[rev-vdW-DF2] h-BN, applied [11-20]–[1-100] shear of +2.25% (remark: doubtful): hole mass (harmonic mean over directions) = 0.970 m_e
[WC] Ga3Al2As2Sb3 (Imm2): hole mass (harmonic mean over directions) = 0.078 m_e
[PBEsol] ordered CsCl0.5I0.5 (R-3m, rhombohedral): hole mass (harmonic mean over directions) = 1.589 m_e, shear modulus (Hill average) = 5.60 GPa, Young's modulus (Hill average) = 14.55 GPa, elastic constant C11 = 19.07 GPa, elastic constant C12 = 6.93 GPa
[PBEsol] Ba3ZrTi2O9 (P4/mmm, tetragonal), applied [110]–[001] shear of +1.5% (remark: doubtful): hole mass (harmonic mean over directions) = 1.251 m_e
[PBE] RbKPtI6 (F-43m, cubic) (remark: doubtful: the gap is so narrow that the bands may be inverted): hole mass (harmonic mean over directions) = 0.736 m_e
[PBEsol] Mg5ZnTe6 (P31m, trigonal): hole mass (harmonic mean over directions) = 0.397 m_e
[GLLB-SC] Zn6S5Se (P3m1, trigonal), +1.5% equibiaxial strain in (0001): hole mass (harmonic mean over directions) = 0.470 m_e
[PBE] LuScSi2O7 (C2, monoclinic), +2.4% equibiaxial strain in (100) (remark: doubtful): hole mass (harmonic mean over directions) = 3.056 m_e
[PBEsol] Bi2TaSbO8 (Cm, monoclinic), +1.5% equibiaxial strain in (010): hole mass (harmonic mean over directions) = 1.436 m_e, energy relative to the unstrained cell = 1.712 meV/atom, mean in-plane stress, positive in tension = 1.559 GPa
[PBEsol] ordered In0.6Al0.4As (I-4m2, tetragonal), constrained to the In3Al2P5 lattice: hole mass (harmonic mean over directions) = 0.151 m_e
[revTPSS] NaLi7O4 (Cm), -0.5% biaxial strain in the (010) plane (remark: doubtful): hole mass (harmonic mean over directions) = 1.826 m_e
[PBE] Hf2SnSiO8 (I-4m2, tetragonal), +1% equibiaxial strain in (100) (remark: doubtful): hole mass (harmonic mean over directions) = 1.633 m_e
[PBE+D3(BJ)] ordered Cs0.5Rb0.5Cl (P4/mmm, tetragonal) (remark: doubtful): hole mass (harmonic mean over directions) = 1.706 m_e
[PBEsol] MnTi2SnO6 (R3, rhombohedral), +1% equibiaxial strain in (0001): hole mass (harmonic mean over directions) = 2.629 m_e, largest spin moment on one atom = 4.334 μB, energy relative to the unstrained cell = 1.972 meV/atom, mean in-plane stress, positive in tension = 2.927 GPa
[PBEsol] Cs2SnBr3I3 (Fmm2, orthorhombic), applied [001]–[010] shear of +4.5% (remark: doubtful: the gap is so narrow that the bands may be inverted): hole mass (harmonic mean over directions) = 0.632 m_e
[PBEsol] ordered Ga0.2Al0.8P (Cm, monoclinic), -2% equibiaxial strain in (001): hole mass (harmonic mean over directions) = 0.323 m_e, energy relative to the unstrained cell = 8.124 meV/atom, mean in-plane stress, positive in tension = -3.186 GPa
[PBEsol] YGaAl2N4 (P-42m, tetragonal), under uniaxial strain of -1% in the [001] direction: hole mass (harmonic mean over directions) = 1.775 m_e, energy relative to the unstrained cell = 0.426 meV/atom, uniaxial stress, positive in tension = -1.049 GPa
[rev-vdW-DF2] HgBr (I4/mmm, tetragonal), applied [110]–[001] shear of +2.25%: hole mass (harmonic mean over directions) = 0.700 m_e, energy relative to the unstrained cell = 0.397 meV/atom, shear stress = 0.184 GPa
[WC] CsSrF3 (Pm-3m, cubic) (remark: doubtful): hole mass (harmonic mean over directions) = 1.531 m_e
[LDA] In2GaAlO6 (P-6m2, hexagonal), [0001] axis strained by +1.6%, remaining dimensions unchanged (remark: doubtful): hole mass (harmonic mean over directions) = 1.921 m_e
[PBEsol] Sn2ZrTiO6 (Pmm2, orthorhombic) (remark: doubtful): hole mass (harmonic mean over directions) = 0.467 m_e
[vdW-DF-cx] ordered Ge0.5Si0.5O2 (C2/m, monoclinic), pressure: 3 GPa: hole mass (harmonic mean over directions) = 1.265 m_e
[LDA] In2S3, sheet, on the lattice of Sb2S3: hole mass (harmonic mean over directions) = 0.578 m_e
[WC] ordered MoSe1.5Te0.5 (P-3m1, trigonal) (remark: doubtful: the gap is so narrow that the bands may be inverted): hole mass (harmonic mean over directions) = 1.536 m_e